Calculated properties

adsorbate-free rutile-type SnO2(110), ligand transfer O* + NbF5 → O-NbF4* + F*, which hands F to a top Sn atom (originally bonded to 5 O), 1.29 nm² surface cell
functional: r2SCAN+rVV10
remark: sensitive to the slab's thickness; the ligand ends on another atom
F-Sn distance in the product between the atoms that were meant to bond: 3.78 Å
length of the new Nb-O bond in the product: 2.38 Å

C2 Si1 Ti3 (P63/mmc), one H atom captured by the C monovacancy, H in 6-fold Ti coordination
functional: r2SCAN
shortest H-Ti distance: 2.11 Å
distance of H from the nearest ideal C site (a vacated one): 0.08 Å

V2N (P-31m), Cr migration by the vacancy mechanism, on V's site, paired with a vacancy of V
functional: optB86b-vdW on r2SCAN geometries
remark: not checked against measurements
solute-vacancy binding energy (positive if they attract): 0.15 eV

gaseous ZnCl(Me-amd), name: chloro(N,N'-dimethylacetamidinato)zinc
functional: binary-encounter-Bethe (BEB) theory on G0W0 levels//ωB97X-D3(BJ)
remark: not checked against measurements
total electron-impact ionization cross section at 70 eV: 20.8 Å²
total electron-impact ionization cross section at 100 eV: 20.6 Å²
total electron-impact ionization cross section at 200 eV: 17.1 Å²
total electron-impact ionization cross section at 500 eV: 10.5 Å²
total electron-impact ionization cross section at 1000 eV: 6.56 Å²

HCOOH adsorbed on Ru(10-15) precovered with 1.8 (Cp) per nm², 1.69 nm² cell
functional: RPBE//rev-vdW-DF2
remark: the same calculation in rev-vdW-DF2 missed its lab check on clean surfaces
adsorption energy (negative if bound): -0.45 eV

a-InGaZnO (In:Ga:Zn = 2:3:1), 102 O atoms, pristine, quenched model 6
functional: HSE06 on r2SCAN geometries
remark: such values missed their lab check; a learned potential made the glass
mean size of the quadrupole coupling C_Q of ¹⁷O (over all): 4.26 MHz
mean size of the quadrupole coupling C_Q of ¹⁷O (over the 68 bonded to 3 metals): 5.06 MHz
mean size of the quadrupole coupling C_Q of ¹⁷O (over the 33 bonded to 4 metals): 2.53 MHz

interstitial C near the interface of amorphous Al2O3 on amorphous InGaZn4O7, 1.8 Å into the amorphous InGaZn4O7 from interface 1, bonded to 3 O at charge +4, bonded to 1 O + 2 Zn at charge 0
functional: HSE06
remark: one site in one model; its depth differs with its charge
net spin moment (charge state +3): 1 μB
length of the C atom's shortest bond, to O (charge state +3): 1.326 Å
intrinsic atomic orbital (IAO) charge of the C atom (charge state +3): 0.42 e
largest Hirshfeld spin of one atom, on C (charge state +3): 0.43 μB

bare wurtzite ZnO(10-10), ordered monolayer of C6H6O (R-OH → RO* + H*, R = phenyl, H* on a surface anion), 2.39 molecules per nm², 2 per cell
functional: optB88-vdW on rev-vdW-DF2 geometries
remark: not checked against measurements
reaction energy per molecule (from the uncoated surface and the gas, negative if favourable): -2.29 eV

(CH3)2NNH2* → CH3N(CH2)NH2* + H* on Ir(111) already carrying 7.8 × 10¹⁴ Cl adatoms/cm², surface cell area 1.03 nm²
functional: harmonic transition-state theory on optB88-vdW//rev-vdW-DF2
remark: the same calculation in rev-vdW-DF2 missed its lab check on clean surfaces' barriers; the search may have missed a lower arrangement of the layer; any barrier to entering the layer is left out; may be too fast, as any rise to the separated fragments isn't counted
log10 of the reaction probability per collision from the gas (300 °C, if the layer doesn't block it): -2.1

Mg1 O1 (Fm-3m), N-for-O substitution next to a Li-for-Mg substitution (N_O–Li_Mg), charge +3, spin 1/2, about Cs symmetry, nucleus: O with 1 N at 1.36 Å and 4 Mg at 2.13 to 2.41 Å, 1.36 Å from the atom with the most spin, mean of 2 alike
functional: r2SCAN on HSE06 geometries
remark: in a test radical the isotropic part was over 25% off the all-electron value
isotropic ¹⁷O hyperfine coupling a: -26.9 MHz
axial ¹⁷O hyperfine coupling b (A∥ = a + 2b): -29.5 MHz

Al3 Ru2 (I4/mmm), interstitial Ar (Ar_i), ground-state site, Ar next to 2 Al and 4 Ru, Al displaced from lattice positions, reference Ar(g)
functional: r2SCAN+rVV10 on rescaled r2SCAN geometries
remark: not checked against measurements; the small cell strains the interstitial, raising its energy
solution energy (without zero-point energy): 11.01 eV
solution energy (with zero-point energy from r2SCAN): 11.05 eV

SiO2 on 4H-SiC(1-100), C atom (bonded to 1 C at 1.51 Å and 3 Si at 1.94 to 1.98 Å; bonded to the added C; 1.1 Å into the 4H-SiC from the interface) at interstitial C (charge +1; spin moment 1 μB; 0.9 Å into the 4H-SiC from the interface) in a stack
functional: PBEsol ΔSCF on HSE06 geometries
remark: atoms' shifts narrowly missed their lab check; one small model of the interface; the mean of any spin-split line; includes a wider rearrangement of the stack; atoms move off their sites
core-level C 1s binding-energy shift (relative to the same atom without the defect): 1.42 eV

diamond cubic Si, Bi–vacancy pair (E center) (v_Si–Bi_Si), charge 0, spin 1/2, about Cs symmetry, nucleus: Si with 4 Si at 2.36 Å, 6.66 Å from the atom with the most spin
functional: HSE06
remark: the ground state is unsure; may be spin-contaminated; rough, as it's sensitive to the k-mesh; the isotropic part lacks core polarization
isotropic ²⁹Si hyperfine coupling a: 23.2 MHz
axial ²⁹Si hyperfine coupling b (A∥ = a + 2b): 4.21 MHz

SiF/Pt(111)
functional: optB88-vdW//rev-vdW-DF2
remark: the same calculation in rev-vdW-DF2 missed its lab check
formation energy (against HF(g), SiH4(g) and H2(g)): -3.47 eV

a-InGaZnO (In:Ga:Zn = 1:1:4), Ga atom (bonded to 4 O; 3.96 Å from the defect) at an O vacancy with one H 3.0 Å away (charge -1; as H on metal; the missing O was bonded to 1 In and 2 Zn; the metals nearest to the vacant site are In at 1.5 Å, Zn at 1.7 Å, Zn at 2.6 Å, Ga at 3.1 Å and Zn at 3.1 Å)
functional: r2SCAN
remark: such values missed their lab check; a learned potential made the glass; metals trap two of the electrons, and in HSE06 such forms are almost never as stable as charge +1
quadrupole coupling C_Q of ⁷¹Ga: 21.0 MHz
field-gradient asymmetry η: 0.75

monoclinic HfO2 (P21/c), S-for-O substitution (S_O), charge +2, at a 3-fold site of O, C1 symmetry, atom: the defect's S, with 1 O and 3 Hf as neighbours
functional: PBEsol at r2SCAN's lattice
single-atom (Einstein) wavenumber (stiffest axis, with all other atoms held): 445 cm-1

Si dangling bond back-bonded to two O atoms and one Si atom near the SiO2/Si0.75Ge0.25(110) interface (Si0.75Ge0.25 strained to Si), 1.4 Å into the amorphous SiO2 from interface 1, total charge 0, reaction: Si• + NH3 → Si-NH2 + H
functional: r2SCAN + harmonic transition-state theory
remark: one path at one site in one model; the bonds that change differ from those named; the released atom ends up bonded, not free; only one step of a longer route, starting from an intermediate; only H's modes are counted; no tunnelling; not checked against measurements
kinetic isotope effect on the reverse rate, hydrogen over deuterium (at 125 °C): 1.8
kinetic isotope effect on the reverse rate, hydrogen over deuterium (at 400 °C): 1.6

the transition state of the gas-phase ligand exchange CrO2Cl2 + SiH3N(CH3)2 → CrO2(N(CH3)2)Cl + SiH3Cl, singlet path
functional: ωB97X-D3(BJ)
Si-Cl distance (forming bond): 2.19 Å
Si-Cl Mayer bond order (forming bond): 0.79

intermediate along the hydrolytic pathway breaking the Si-Ge bond of Si(GeH3)(OH)2-GeH3 (cluster model for SiGe) by water in aqueous medium, 1 further explicit water, in pure water, direct path with no adduct; at this point: with the bond broken and a new group on the center
functional: ωB97M-V/SMD//B3LYP-D4
intrinsic atomic orbital charge on the central Si: 1.58 e
intrinsic atomic orbital charge on the leaving Ge: -0.33 e

AlCl3 on NiAl(110) (Al/Ni termination) precovered by N,N′-diisopropylacetamidinate at 1.2 per nm², 1.64 nm² cell, iPr-amd: N,N'-diisopropylacetamidinate
functional: rev-vdW-DF2
remark: this method missed its lab check on clean surfaces
adsorption energy (negative if bound): -1.60 eV

Pt2Si (I4/mmm)
functional: RPBE on rescaled r2SCAN geometries
bulk density of states at the Fermi level: 0.258 states/(eV atom)

amorphous HfO2 on monolayer WSe2, Se atom (bonded to 3 W at 2.51 to 2.52 Å; 3.1 Å from the defect's centre; 1.6 Å into the monolayer WSe2 from the interface) at an O dangling bond (backed by two Hf) with F in place of the O (charge 0; 1.4 Å into the amorphous HfO2 from the interface) in a stack
functional: r2SCAN ΔSCF on HSE06+D3(BJ) geometries
remark: atoms' shifts narrowly missed their lab check; one small model of the interface
core-level Se 3d binding-energy shift (relative to the same atom without the defect): -0.21 eV

amorphous In-Ga-Zn oxide (In:Ga:Zn = 3:2:1), O atom (of a hydroxyl; neighbours Zn at 2.14 Å (which has 5 O), In at 2.18 Å (5 O), In at 2.36 Å (6 O), In at 2.50 Å (6 O); H at 0.978 Å; 0.98 Å from the defect) at interstitial H (charge +1; as a hydroxyl; nearest metals In at 2.3 Å, In at 2.5 Å, In at 2.6 Å, Zn at 2.7 Å and In at 2.8 Å), 1 eV broadening, energy scale calibrated to ZnO's measured peak
functional: r2SCAN with half a core hole
remark: such values missed their lab check; a learned potential made the glass
onset of the O K-edge absorption (where the cross-section reaches 0.25 Mb): 533.48 eV
centroid of the O K-edge absorption (over 528 to 548 eV): 540.21 eV
peak energy of the O K-edge absorption (1st of 3 peaks): 534.8 eV
peak energy of the O K-edge absorption (2nd of 3 peaks): 539.1 eV
peak energy of the O K-edge absorption (3rd of 3 peaks): 540.8 eV

an O vacancy near the interface of amorphous Al2O3 on ZnO(11-20), 1.7 Å into the amorphous Al2O3 from interface 1, at a site bonded to 3 Al, Fermi level at the VBM of ZnO, against O2 molecules
functional: HISS
remark: one site in one model; not checked against measurements
formation energy (charge +1): 3.06 eV
formation energy (charge 0): 6.65 eV